{"compound": "the reaction CH2* → CH* + H* on Ni(111)", "method": "optB88-vdW//rev-vdW-DF2", "remark": "not checked against measurements", "reaction energy (each species adsorbed separately) [eV]": -0.36}
{"compound": "HfO2:Y (Pca2₁, 12.5% cation-site substitution, 3.12% of O sites vacant for charge balance)", "system": "0 GPa, Hf28Y4O62 quasirandom supercell, single configuration", "method": "DFT (PBEsol)", "lattice constant a [Å]": 5.239, "lattice constant b [Å]": 5.055, "lattice constant c [Å]": 5.105}
{"compound": "Cl-covered Pt(110) at a coverage of 6.9 Cl atoms/nm², starting from the clean surface", "system": "removal of one surface atom as PtCl(g), surface unit cell of 0.87 nm²", "method": "rev-vdW-DF2//r2SCAN+rVV10", "remark": "not checked against measurements; an upper bound", "removal energy (at the easiest site found, with any ligands taken from the surface) [eV]": 5.17}
{"compound": "decomposition of surface-bound BHBr2 to surface-bound BHBr and bromine adatom on W(110)", "method": "harmonic transition-state theory on r2SCAN+rVV10//rev-vdW-DF2", "remark": "the same calculation in rev-vdW-DF2 missed its lab check on barriers", "log10 of the forward rate constant in s⁻¹ (200 °C)": 12.2, "log10 of the forward rate constant in s⁻¹ (300 °C)": 12.2, "log10 of the forward rate constant in s⁻¹ (400 °C)": 12.3, "log10 of the backward rate constant in s⁻¹ (300 °C, per site at unit coverages)": 0.7, "log10 of the reaction probability per collision from the gas (300 °C)": 0.0}